Calculated properties

- MgZn3Si4N8 in P1, no. 1: BLYP heat of formation -1.02 eV per atom